crystal & symmetry & case & theory & remark & result & observed \\
\hline
Ni7Pd5 & Cmmm, #65 & - & PBEsol & - & net magnetization 0.5 μB per atom & - \\
MnCo2Pt8 & C2/m & - & rMS-RPBEl & - & near-Fermi-level density of states (DOS, window half-width ≈ 0.4 eV) 0.869 states/eV per atom; spin polarization near the Fermi level -5.60 %; largest local magnetic moment (spin contribution) 3.875 μB & - \\
NiPt2Si3Zr3 & P3m1, #156 & - & r2SCAN & - & incompressibility 162 GPa & - \\
ordered FeAl1.5Ga0.5 & C2, #5 & - & PET-OMat-S (machine-learned potential) & - & incompressibility 119 GPa & - \\
CCr2N3Ti2 & Cmm2, #35 & - & PBEsol & - & near-Fermi-level density of states (DOS, window half-width ≈ 0.4 eV) 0.533 states/eV per atom; largest local magnetic moment (spin contribution) 1.967 μB & - \\
SiC & P3m1 & +0.75% shear strain between [11-20] and [0001] & HSE06 & - & calculated minimum vertical band gap 3.877 eV; median optical transition energy E_med 8.888 eV; energy relative to the unstrained structure 0.312 meV per atom; shear stress component 1.302 GPa & unstrained SiC (3C, F-43m): smallest direct gap 6.0 eV (298 K) \\
CaPb2 & R-3m, #166 & - & TM & - & calculated band gap 0.0 eV & - \\
LiNbIrGa & F-43m & - & PET-OMAD-S (machine-learned potential) & without LO-TO splitting & highest optical phonon frequency at Γ 410 cm-1 & - \\
IrAu3 & Pm-3m & - & SOGGA & - & lowest q = 0 optical phonon frequency ν_opt (minus sign if imaginary) 102.9 cm-1 & - \\
Li2S2SeSi & Imm2, #44 & - & PBEsol & - & harmonic mean of the directional hole effective masses 1.249 m_e & - \\
Co2Rh3Al3 & P4/mmm & - & PBEsol+DMFT & - & largest long-lived d-shell local moment in the paramagnetic state 0.942 μB; maximum short-time (τ = 0) d-shell moment 1.611 μB; ratio of the quasiparticle effective mass to the band mass 2.522 & - \\
Fe4NiPd3 & I4/mmm, #139 & (001) biaxial strain, ε_∥ = +1.6%, ε_⊥ = 0 & PBEsol & - & near-Fermi-level density of states (DOS, window half-width ≈ 0.2 eV) 0.680 states/eV per atom; spin polarization near the Fermi level -59.98 %; largest local magnetic moment (spin contribution) 2.859 μB; energy relative to the unstrained structure 8.381 meV per atom; average in-plane normal stress (+ tensile, − compressive) 6.591 GPa & - \\